Task: estimate the GGA-PBEsol result for a (001)-oriented surface of B27-titanium monoboride (4.5 Å film).
Answer: DOS within ~0.2 eV of EF 1.007 states/eV per atom

Task: estimate the r²SCAN result for an oxygen dopant on a nitrogen site (ON) (site 2 of 3) in HfTi₄N₅ (hafnium titanium nitride) in R3̄m (20% O) (remark: doubtful).
Answer: c lattice constant 37.69 angstrom

Task: estimate the PET-OMat-S+D3(BJ) (machine-learned potential) result for a neutral missing tellurium atom (VTe) (3-fold site) in a sheet of antimony telluride (Sb₂Te₃) (under -2% of biaxial strain in its plane, 45-atom cell, Sb-rich).
Answer: ΔEf 1.2 eV

Task: estimate the GGA-PBE result for a (100)-oriented surface of In₂AlP₂Sb in I4mm (3.7 Å film).
Answer: surface formation energy 0.3 J m⁻²

Q: What does DFT-LDA give for Ag6Cr2O8BrCl in P4mm (remark: doubtful)?
A: The hole effective mass (harmonic mean over directions) is 0.979 m0.

Q: What does r²SCAN give for Co₂NiSi₆ (cobalt nickel silicide) in P3̄m1?
A: The DOS within ~0.4 eV of EF is 0.208 states/eV per atom.

Q: What does GGA-PBEsol give for neutral lead on the germanium site (PbGe) (site 2 of 2) in Ge₂PbC₃ in P3m1 (24-atom cell)?
A: The DOS within ~0.4 eV of EF is 0.155 states/eV per atom.

Task: estimate the SCAN result for a sheet of CdCl2 in R-3m (1 layer).
Answer: valence band maximum below the vacuum level 8.4 eV

Task: estimate the GGA-PBEsol result for a (100)-oriented surface of nickel monosilicide (NiSi) in Pmmn (7.4 Å film).
Answer: mean NN distance 2.297 angstrom, separation of the film's two opposite outermost atomic planes 5.852 angstrom and minimum atomic pair distance r_min 2.254 angstrom

Q: What does PBE+D3(BJ) give for a (100)-oriented surface of B₂Te₅ in I4/m (12.0 Å film)?
A: The theoretical bandgap energy is 0.5 eV.

Q: What does r²SCAN give for RhCoCuNi intermetallic in Pmm2?
A: The net magnetic moment μ is 1.0 Bohr magnetons per atom.

Task: estimate the GFN1-xTB (tight binding) result for In₂Ga₃AlP₆ (indium gallium aluminum phosphide) in Cm.
Answer: modulus of rigidity (Hill average) 33.96 GPa and E_Hill 87.87 GPa